Computed values

compound & space group & system & functional & result & expt. \\
\hline
orthorhombic AuAg9In2 & Cmmm & -0.8% [100] uniaxial strain & r²SCAN & unit cell dimension a 5.782 Å; length of lattice vector b 17.71 Å; unit cell dimension c 4.217 Å; density 10.75 g/cm³; mean nearest-neighbour (NN) spacing 2.882 Å; shortest In–neighbor distance in the first coordination shell 2.891 Å & - \\
GaAl2N2As & P21 & - & GGA-PBE & unit cell dimension a 5.935 Å; length of lattice vector b 5.531 Å; unit cell dimension c 5.943 Å; density 4.425 g/cm³; mean nearest-neighbour (NN) spacing 2.024 Å; angle β between the conventional lattice vectors a and c 119.3 deg & - \\
orthorhombic Ca5Co17Ge6Si2 & Amm2 & - & GGA-PBE & unit cell dimension a 3.986 Å; length of lattice vector b 25.50 Å; unit cell dimension c 8.923 Å & - \\
orthorhombic TiNb7N8 & Cmmm & - & r²SCAN & unit cell dimension a 6.214 Å; length of lattice vector b 17.64 Å; unit cell dimension c 3.092 Å; density 7.939 g/cm³; mean nearest-neighbour (NN) spacing 2.164 Å & - \\
tetragonal Sr2TiSnO6 & P4/mmm & pressurized to 6 GPa & GGA-PBEsol & unit cell dimension a 5.562 Å; unit cell dimension c 3.949 Å; density 5.950 g/cm³; mean nearest-neighbour (NN) spacing 2.107 Å; shortest Sn–neighbor distance in the first coordination shell 1.975 Å; maximum first-shell bond length around tin 2.017 Å & - \\
Li2CuS2 & P-4m2 & P-4m2 order with 67% unlike pairs & GGA-PBE & unit cell dimension a 3.828 Å; unit cell dimension c 5.920 Å; density 2.709 g/cm³; mean nearest-neighbour (NN) spacing 2.381 Å & - \\
trigonal Ge5S4Se6 & P-3m1 & under biaxial strain of +3.6% in the (0001) plane & rev-vdW-DF2 & unit cell dimension a 3.671 Å; unit cell dimension c 28.19 Å; density 4.872 g/cm³; mean nearest-neighbour (NN) spacing 2.559 Å; shortest S–neighbor distance in the first coordination shell 2.508 Å; maximum first-shell bond length around sulfur 2.519 Å & - \\
alpha-Ti & - & - & GGA-PBEsol & unit cell dimension a 2.897 Å; unit cell dimension c 4.577 Å; density 4.779 g/cm³; mean nearest-neighbour (NN) spacing 2.835 Å; shortest Ti–neighbor distance in the first coordination shell 2.835 Å; maximum first-shell bond length around titanium 2.897 Å & a = 2.95, c = 4.7 Å (hcp (A3)), density 4.5 g/cm³ (298 K) \\
rhombohedral Ge5S2Se3 & R-3m & - & GGA-PBE & unit cell dimension a 3.941 Å; unit cell dimension c 48.23 Å; density 5.101 g/cm³; mean nearest-neighbour (NN) spacing 2.771 Å & - \\
Co5Pt2Cu & P3m1 & +1.5% biaxial strain in the (0001) plane & GGA-PBEsol & unit cell dimension a 2.635 Å; unit cell dimension c 16.26 Å; density 12.71 g/cm³; mean nearest-neighbour (NN) spacing 2.495 Å; shortest Co–neighbor distance in the first coordination shell 2.396 Å; maximum first-shell bond length around cobalt 2.635 Å & - \\
monoclinic SrTaNb2C6 & Cm & under biaxial strain of -2.4% in the (010) plane & GGA-PBE & unit cell dimension a 6.749 Å; length of lattice vector b 11.82 Å; unit cell dimension c 3.276 Å; density 7.048 g/cm³; mean nearest-neighbour (NN) spacing 1.724 Å; shortest Sr–neighbor distance in the first coordination shell 2.676 Å & - \\
Mg2SnGeO6 & R3 & at 4 GPa & GGA-PBEsol & unit cell dimension a 5.098 Å; unit cell dimension c 13.71 Å; density 5.423 g/cm³; mean nearest-neighbour (NN) spacing 1.944 Å & - \\